1. zinc blende GaP, boron on the gallium site, charge state 0, 1×10²⁰ defects per cm³: HSE06 (partly with r2SCAN force constants) + T-matrix and Boltzmann transport (remark: the same calculation in r2SCAN missed its lab check) mean phonon-defect scattering rate from the force-constant change alone (0.5 THz) 0.0039 ns⁻¹, mean phonon-defect scattering rate from the force-constant change alone (1 THz) 0.067 ns⁻¹, mean phonon-defect scattering rate from the force-constant change alone (1.5 THz) 0.43 ns⁻¹, mean phonon-defect scattering rate from the force-constant change alone (2 THz) 2.1 ns⁻¹, mean phonon-defect scattering rate from the force-constant change alone (3 THz) 26 ns⁻¹
2. w-InN, phosphorus on the indium site, +2 charge state, 1 × 10²⁰ defects per cm³, excluding phonon scattering by free carriers: HSE06 (partly with r2SCAN force constants) + T-matrix and Boltzmann transport (remark: the same calculation in r2SCAN missed its lab check on dopants that give free carriers; the defect's scattering is probably a little low) mean phonon-defect scattering rate from the force-constant change alone (0.5 THz) 0.0042 ns⁻¹, mean phonon-defect scattering rate from the force-constant change alone (1 THz) 0.093 ns⁻¹, mean phonon-defect scattering rate from the force-constant change alone (1.5 THz) 0.80 ns⁻¹, mean phonon-defect scattering rate from the force-constant change alone (2 THz) 4.7 ns⁻¹, mean phonon-defect scattering rate from the force-constant change alone (3 THz) 61 ns⁻¹, mean phonon-defect scattering rate from the force-constant change alone (4 THz) 78 ns⁻¹
3. GaInZnO4 [R3m], aluminum on the indium site, ordered model, charge q = 0, n_def = 1×10²⁰ cm⁻³: HSE06 (partly with r2SCAN force constants) + T-matrix and Boltzmann transport (remark: the same calculation in r2SCAN missed its lab check; the real, disordered material conducts heat much less well) mean phonon-defect scattering rate from the force-constant change alone (0.5 THz) 0.0036 ns⁻¹, mean phonon-defect scattering rate from the force-constant change alone (1 THz) 0.054 ns⁻¹, mean phonon-defect scattering rate from the force-constant change alone (1.5 THz) 0.26 ns⁻¹, mean phonon-defect scattering rate from the force-constant change alone (2 THz) 0.79 ns⁻¹, mean phonon-defect scattering rate from the force-constant change alone (3 THz) 19 ns⁻¹, mean phonon-defect scattering rate from the force-constant change alone (4 THz) 13 ns⁻¹
4. zinc blende GaAs, chlorine on the arsenic site, +2 charge state, 1 × 10²⁰ defects per cm³, excluding phonon scattering by free carriers: PBEsol (partly with r2SCAN force constants) + T-matrix and Boltzmann transport (remark: the same calculation in r2SCAN missed its lab check on dopants that give free carriers; the defect's scattering is probably a little low) mean phonon-defect scattering rate from the force-constant change alone (0.5 THz) 0.16 ns⁻¹, mean phonon-defect scattering rate from the force-constant change alone (1 THz) 3.8 ns⁻¹, mean phonon-defect scattering rate from the force-constant change alone (1.5 THz) 79 ns⁻¹, mean phonon-defect scattering rate from the force-constant change alone (2 THz) 31 ns⁻¹, mean phonon-defect scattering rate from the force-constant change alone (3 THz) 25 ns⁻¹, mean phonon-defect scattering rate from the force-constant change alone (4 THz) 110 ns⁻¹
5. cubic BAs [F-43m], sulfur on the arsenic site, +1 charge state, 1 × 10²⁰ defects per cm³, excluding phonon scattering by free carriers: r2SCAN + T-matrix and Boltzmann transport (remark: this method missed its lab check on dopants that give free carriers) mean phonon-defect scattering rate from the force-constant change alone (1.5 THz) 0.012 ns⁻¹, mean phonon-defect scattering rate from the force-constant change alone (2 THz) 0.034 ns⁻¹, mean phonon-defect scattering rate from the force-constant change alone (3 THz) 0.15 ns⁻¹, mean phonon-defect scattering rate from the force-constant change alone (4 THz) 0.58 ns⁻¹, mean phonon-defect scattering rate from the force-constant change alone (6 THz) 4.6 ns⁻¹, mean phonon-defect scattering rate from the force-constant change alone (8 THz) 32 ns⁻¹
6. w-AlN, arsenic on the aluminum site, 1E20 defects/cm3 of charge -2, As relaxes away from the ideal site, phonon scattering by carriers not included: r2SCAN + T-matrix and Boltzmann transport (remark: this method missed its lab check on dopants that give free carriers; the defect's scattering is probably a little low) mean phonon-defect scattering rate from the force-constant change alone (2 THz) 2.7 ns⁻¹, mean phonon-defect scattering rate from the force-constant change alone (3 THz) 31 ns⁻¹, mean phonon-defect scattering rate from the force-constant change alone (4 THz) 200 ns⁻¹, mean phonon-defect scattering rate from the force-constant change alone (6 THz) 160 ns⁻¹, mean phonon-defect scattering rate from the force-constant change alone (8 THz) 190 ns⁻¹, mean phonon-defect scattering rate from the force-constant change alone (12 THz) 160 ns⁻¹
7. 4H-SiC [P63mc], Se on C's site, 4H polytype, hexagonal (h) C site, charge +2, no free-carrier scattering, 1e20 defects/cm³: HSE06 (partly with r2SCAN force constants) + T-matrix and Boltzmann transport (remark: the same calculation in r2SCAN missed its lab check on dopants that give free carriers; the defect's scattering is probably a little low) mean phonon-defect scattering rate from the force-constant change alone (2 THz) 0.056 ns⁻¹, mean phonon-defect scattering rate from the force-constant change alone (3 THz) 0.30 ns⁻¹, mean phonon-defect scattering rate from the force-constant change alone (4 THz) 1.0 ns⁻¹, mean phonon-defect scattering rate from the force-constant change alone (6 THz) 8.4 ns⁻¹, mean phonon-defect scattering rate from the force-constant change alone (8 THz) 100 ns⁻¹, mean phonon-defect scattering rate from the force-constant change alone (12 THz) 65 ns⁻¹
8. wurtzite ZnO [P63mc], lanthanum on the zinc site, +1 charge state, 1 × 10²⁰ defects per cm³, excluding phonon scattering by free carriers: PBEsol (partly with r2SCAN force constants) + T-matrix and Boltzmann transport (remark: the same calculation in r2SCAN missed its lab check on dopants that give free carriers; the defect's scattering is probably a little low; the longest shear waves are probably too slow) mean phonon-defect scattering rate from the force-constant change alone (0.5 THz) 0.21 ns⁻¹, mean phonon-defect scattering rate from the force-constant change alone (1 THz) 3.2 ns⁻¹
9. beta-Si3N4 [P63/m], Ga on Si's site, charge -1, no free-carrier scattering, 1e20 defects/cm³: HSE06 (partly with r2SCAN force constants) + T-matrix and Boltzmann transport (remark: the same calculation in r2SCAN missed its lab check on dopants that give free carriers; the defect's scattering is probably a little low; this method makes the pure crystal's conductivity far too high) mean phonon-defect scattering rate from the force-constant change alone (2 THz) 0.17 ns⁻¹, mean phonon-defect scattering rate from the force-constant change alone (3 THz) 2.4 ns⁻¹, mean phonon-defect scattering rate from the force-constant change alone (4 THz) 3.8 ns⁻¹, mean phonon-defect scattering rate from the force-constant change alone (6 THz) 28 ns⁻¹, mean phonon-defect scattering rate from the force-constant change alone (8 THz) 87 ns⁻¹, mean phonon-defect scattering rate from the force-constant change alone (12 THz) 85 ns⁻¹
10. alpha-Al2O3 [R-3c], yttrium on the aluminum site, charge state 0, 1×10²⁰ defects per cm³: HSE06 (partly with r2SCAN force constants) + T-matrix and Boltzmann transport (remark: the same calculation in r2SCAN missed its lab check) mean phonon-defect scattering rate from the force-constant change alone (2 THz) 0.64 ns⁻¹, mean phonon-defect scattering rate from the force-constant change alone (3 THz) 3.8 ns⁻¹, mean phonon-defect scattering rate from the force-constant change alone (4 THz) 17 ns⁻¹, mean phonon-defect scattering rate from the force-constant change alone (6 THz) 150 ns⁻¹, mean phonon-defect scattering rate from the force-constant change alone (8 THz) 130 ns⁻¹, mean phonon-defect scattering rate from the force-constant change alone (12 THz) 150 ns⁻¹
11. diamond-cubic Ge, substitutional copper atom, -3 charge state, 1 × 10²⁰ defects per cm³, excluding phonon scattering by free carriers: PBEsol (partly with r2SCAN force constants) + T-matrix and Boltzmann transport (remark: the same calculation in r2SCAN missed its lab check on dopants that give free carriers; from a small supercell, whose images affect the defect strongly; the host's gap nearly or wholly closes in this functional; sensitive to a small gap between the defect's levels) mean phonon-defect scattering rate from the force-constant change alone (0.5 THz) 0.11 ns⁻¹, mean phonon-defect scattering rate from the force-constant change alone (1 THz) 2.3 ns⁻¹, mean phonon-defect scattering rate from the force-constant change alone (1.5 THz) 34 ns⁻¹, mean phonon-defect scattering rate from the force-constant change alone (2 THz) 100 ns⁻¹, mean phonon-defect scattering rate from the force-constant change alone (3 THz) 59 ns⁻¹, mean phonon-defect scattering rate from the force-constant change alone (4 THz) 6.8 ns⁻¹
12. C [Fd-3m], substitutional nitrogen atom, +1 charge state, 1 × 10²⁰ defects per cm³, excluding phonon scattering by free carriers: r2SCAN + T-matrix and Boltzmann transport (remark: this method missed its lab check on dopants that give free carriers) mean phonon-defect scattering rate from the force-constant change alone (4 THz) 0.0060 ns⁻¹, mean phonon-defect scattering rate from the force-constant change alone (6 THz) 0.032 ns⁻¹, mean phonon-defect scattering rate from the force-constant change alone (8 THz) 0.11 ns⁻¹, mean phonon-defect scattering rate from the force-constant change alone (12 THz) 0.62 ns⁻¹, mean phonon-defect scattering rate from the force-constant change alone (16 THz) 2.9 ns⁻¹, mean phonon-defect scattering rate from the force-constant change alone (24 THz) 14 ns⁻¹
13. Si-I, substitutional tantalum atom, defect charge -1, spin moment 2 μ_B, concentration 1·10²⁰ cm⁻³, neglecting scattering by free electrons and holes: HSE06 (partly with r2SCAN force constants) + T-matrix and Boltzmann transport (remark: the same calculation in r2SCAN missed its lab check on dopants that give free carriers; leaves out scattering by the defect's spin or reorientation; from a small supercell, whose images affect the defect strongly) mean phonon-defect scattering rate from the force-constant change alone (1 THz) 0.20 ns⁻¹, mean phonon-defect scattering rate from the force-constant change alone (1.5 THz) 1.1 ns⁻¹, mean phonon-defect scattering rate from the force-constant change alone (2 THz) 4.1 ns⁻¹, mean phonon-defect scattering rate from the force-constant change alone (3 THz) 53 ns⁻¹, mean phonon-defect scattering rate from the force-constant change alone (4 THz) 230 ns⁻¹, mean phonon-defect scattering rate from the force-constant change alone (6 THz) 110 ns⁻¹
14. zinc blende AlAs [F-43m], lithium on the aluminum site, -2 charge state, 1 × 10²⁰ defects per cm³, excluding phonon scattering by free carriers: HSE06 (partly with r2SCAN force constants) + T-matrix and Boltzmann transport (remark: the same calculation in r2SCAN missed its lab check on dopants that give free carriers; the defect's scattering is probably a little low; the change in the bonds probably reaches beyond the atoms calculated) mean phonon-defect scattering rate from the force-constant change alone (0.5 THz) 0.024 ns⁻¹, mean phonon-defect scattering rate from the force-constant change alone (1 THz) 0.44 ns⁻¹, mean phonon-defect scattering rate from the force-constant change alone (1.5 THz) 3.4 ns⁻¹, mean phonon-defect scattering rate from the force-constant change alone (2 THz) 37 ns⁻¹, mean phonon-defect scattering rate from the force-constant change alone (3 THz) 79 ns⁻¹, mean phonon-defect scattering rate from the force-constant change alone (4 THz) 69 ns⁻¹
15. c-BN, tin on the boron site, +1 charge state, 1 × 10²⁰ defects per cm³, excluding phonon scattering by free carriers: HSE06 (partly with r2SCAN force constants) + T-matrix and Boltzmann transport (remark: the same calculation in r2SCAN missed its lab check on dopants that give free carriers; the defect's scattering is probably a little low; from a small supercell, whose images affect the defect strongly) mean phonon-defect scattering rate from the force-constant change alone (3 THz) 0.15 ns⁻¹, mean phonon-defect scattering rate from the force-constant change alone (4 THz) 0.50 ns⁻¹, mean phonon-defect scattering rate from the force-constant change alone (6 THz) 3.2 ns⁻¹, mean phonon-defect scattering rate from the force-constant change alone (8 THz) 15 ns⁻¹, mean phonon-defect scattering rate from the force-constant change alone (12 THz) 170 ns⁻¹, mean phonon-defect scattering rate from the force-constant change alone (16 THz) 130 ns⁻¹
16. periclase (MgO), phosphorus on the magnesium site, +3 charge state, 1 × 10²⁰ defects per cm³, excluding phonon scattering by free carriers: PBEsol (partly with r2SCAN force constants) + T-matrix and Boltzmann transport (remark: the same calculation in r2SCAN missed its lab check on dopants that give free carriers; the defect's scattering is probably a little low) mean phonon-defect scattering rate from the force-constant change alone (2 THz) 0.95 ns⁻¹, mean phonon-defect scattering rate from the force-constant change alone (3 THz) 3.9 ns⁻¹, mean phonon-defect scattering rate from the force-constant change alone (4 THz) 12 ns⁻¹, mean phonon-defect scattering rate from the force-constant change alone (6 THz) 120 ns⁻¹, mean phonon-defect scattering rate from the force-constant change alone (8 THz) 130 ns⁻¹, mean phonon-defect scattering rate from the force-constant change alone (12 THz) 210 ns⁻¹
17. zinc-blende GeSi [F-43m], Pt on Ge's site, ordered model, neutral, 1e20 defects/cm³: r2SCAN + T-matrix and Boltzmann transport (remark: this method missed its lab check; rough, as its electronic state depends on the k-points; the real, disordered material conducts heat much less well; rough, as an atom is too loosely held to be harmonic) mean phonon-defect scattering rate from the force-constant change alone (0.5 THz) 31 ns⁻¹, mean phonon-defect scattering rate from the force-constant change alone (1 THz) 150 ns⁻¹, mean phonon-defect scattering rate from the force-constant change alone (1.5 THz) 51 ns⁻¹, mean phonon-defect scattering rate from the force-constant change alone (2 THz) 38 ns⁻¹, mean phonon-defect scattering rate from the force-constant change alone (3 THz) 60 ns⁻¹, mean phonon-defect scattering rate from the force-constant change alone (4 THz) 71 ns⁻¹
18. zinc blende AlP [F-43m], oxygen in an interstitial position, -2 charge state, 1 × 10²⁰ defects per cm³, excluding phonon scattering by free carriers: HSE06 (partly with r2SCAN force constants) + T-matrix and Boltzmann transport (remark: the same calculation in r2SCAN missed its lab check on dopants that give free carriers; the defect's scattering is probably a little low) mean phonon-defect scattering rate from the force-constant change alone (1 THz) 0.20 ns⁻¹, mean phonon-defect scattering rate from the force-constant change alone (1.5 THz) 1.1 ns⁻¹, mean phonon-defect scattering rate from the force-constant change alone (2 THz) 3.9 ns⁻¹, mean phonon-defect scattering rate from the force-constant change alone (3 THz) 29 ns⁻¹, mean phonon-defect scattering rate from the force-constant change alone (4 THz) 120 ns⁻¹, mean phonon-defect scattering rate from the force-constant change alone (6 THz) 100 ns⁻¹
19. β-Ga2O3, tantalum on the gallium site, Ga_oct site, charge state +2, n_def = 1 × 10²⁰ cm⁻³, scattering by free carriers not included: HSE06 (partly with r2SCAN force constants) + T-matrix and Boltzmann transport (remark: the same calculation in r2SCAN missed its lab check on dopants that give free carriers; the defect's scattering is probably a little low; the longest shear waves are probably too slow) mean phonon-defect scattering rate from the force-constant change alone (1 THz) 0.82 ns⁻¹
20. zinc blende BP, oxygen on the phosphorus site, 1E20 defects/cm3 of charge -1, O relaxes away from the ideal site, phonon scattering by carriers not included: PBEsol (partly with r2SCAN force constants) + T-matrix and Boltzmann transport (remark: the same calculation in r2SCAN missed its lab check on dopants that give free carriers; from a small supercell, whose images affect the defect strongly) mean phonon-defect scattering rate from the force-constant change alone (1.5 THz) 0.29 ns⁻¹, mean phonon-defect scattering rate from the force-constant change alone (2 THz) 1.1 ns⁻¹, mean phonon-defect scattering rate from the force-constant change alone (3 THz) 13 ns⁻¹, mean phonon-defect scattering rate from the force-constant change alone (4 THz) 230 ns⁻¹, mean phonon-defect scattering rate from the force-constant change alone (6 THz) 110 ns⁻¹, mean phonon-defect scattering rate from the force-constant change alone (8 THz) 110 ns⁻¹
21. zinc-blende InP [F-43m], C on In's site, neutral, 1 unpaired electron, C relaxed off the site, 1e20 defects/cm³: PBEsol (partly with r2SCAN force constants) + T-matrix and Boltzmann transport (remark: the same calculation in r2SCAN missed its lab check; leaves out scattering by the defect's spin or reorientation) mean phonon-defect scattering rate from the force-constant change alone (0.5 THz) 0.068 ns⁻¹, mean phonon-defect scattering rate from the force-constant change alone (1 THz) 2.3 ns⁻¹, mean phonon-defect scattering rate from the force-constant change alone (1.5 THz) 34 ns⁻¹, mean phonon-defect scattering rate from the force-constant change alone (2 THz) 74 ns⁻¹, mean phonon-defect scattering rate from the force-constant change alone (3 THz) 180 ns⁻¹
22. bixbyite In2O3, platinum on the indium site, In(S6) site, q = +1, without phonon-carrier scattering, n_def = 1e20 cm⁻³: HSE06 (partly with r2SCAN force constants) + T-matrix and Boltzmann transport (remark: the same calculation in r2SCAN missed its lab check on dopants that give free carriers; the defect's scattering is probably a little low) mean phonon-defect scattering rate from the force-constant change alone (0.5 THz) 0.016 ns⁻¹, mean phonon-defect scattering rate from the force-constant change alone (1 THz) 0.22 ns⁻¹, mean phonon-defect scattering rate from the force-constant change alone (1.5 THz) 0.97 ns⁻¹, mean phonon-defect scattering rate from the force-constant change alone (2 THz) 2.9 ns⁻¹, mean phonon-defect scattering rate from the force-constant change alone (3 THz) 20 ns⁻¹, mean phonon-defect scattering rate from the force-constant change alone (4 THz) 33 ns⁻¹
23. zinc blende InAs [F-43m], fluorine in an interstitial position, -1 charge state, 1 × 10²⁰ defects per cm³, excluding phonon scattering by free carriers: HSE06 (partly with r2SCAN force constants) + T-matrix and Boltzmann transport (remark: the same calculation in r2SCAN missed its lab check on dopants that give free carriers; the defect's scattering is probably a little low) mean phonon-defect scattering rate from the force-constant change alone (0.5 THz) 0.059 ns⁻¹, mean phonon-defect scattering rate from the force-constant change alone (1 THz) 2.1 ns⁻¹, mean phonon-defect scattering rate from the force-constant change alone (1.5 THz) 60 ns⁻¹, mean phonon-defect scattering rate from the force-constant change alone (2 THz) 30 ns⁻¹
24. bromellite (BeO), hydrogen on the oxygen site, 1×10²⁰ cm⁻³ defects in the -1 charge state, H displaced on relaxation into an interstitial–vacancy-like pair, without phonon–carrier scattering: HSE06 (partly with r2SCAN force constants) + T-matrix and Boltzmann transport (remark: the same calculation in r2SCAN missed its lab check on dopants that give free carriers; the defect's scattering is probably a little low) mean phonon-defect scattering rate from the force-constant change alone (3 THz) 1.9 ns⁻¹, mean phonon-defect scattering rate from the force-constant change alone (4 THz) 8.2 ns⁻¹, mean phonon-defect scattering rate from the force-constant change alone (6 THz) 96 ns⁻¹, mean phonon-defect scattering rate from the force-constant change alone (8 THz) 200 ns⁻¹, mean phonon-defect scattering rate from the force-constant change alone (12 THz) 140 ns⁻¹, mean phonon-defect scattering rate from the force-constant change alone (16 THz) 140 ns⁻¹